First-principles data

At the r2SCAN level, HfO6Sr2Ti in Amm2 shows a length of lattice vector a of 7.951 Å, a unit-cell parameter b of 5.724 Å, a cell parameter along the c axis of 5.768 Å, a D_calc of 6.295 g cm⁻³, an average nearest-neighbor distance of 2.078 Å and a longest Ti–neighbour distance in the first coordination sphere of 1.921 Å. At the PW91 level, fluorite-type CoSi2 in Fm-3m (-3% uniaxial strain along [111]) shows a lowest optical phonon frequency at Γ (imaginary shown as negative) of 331.5 cm⁻¹. According to PET-OMAD-S (machine-learned potential), As3GaIn2 in P3m1 has a stiffness matrix element C44 of 23.75 GPa, a ν_VRH of 0.287, an estimated Vickers hardness (empirical correlation) of 4.145 GPa, a longitudinal sound speed in the polycrystalline material of 4.094 km/s, a vt (polycrystal) of 2.237 km/s and a θD from the mean sound velocity of 249.3 K. At the PBE level, O6TiZr2 in Immm shows a lowest optical phonon frequency at Γ (imaginary shown as negative) of -210.2 cm⁻¹. According to rSCAN, TaCu in R-3m has a DOS near EF (about ±0.2 eV) of 0.719 states/eV per atom and an average Fermi velocity of 5.574 10⁵ m/s. According to LDA, FeNbSe4 in P-6m2 has a total magnetic moment per atom of 0.24 Bohr magnetons per atom. At the PBE+D3(BJ) level, CSi in Pmma shows a calculated band-gap energy of 0.00 eV. Experiment gives CSi (phase not stated) a band gap of 3.26 eV. According to PBEsol, O8Si3Ti in P3m1 (+4.5% biaxial strain in the (10-10) plane, other dimensions held) (remark: doubtful) has an electron effective mass of 5.10 m_e.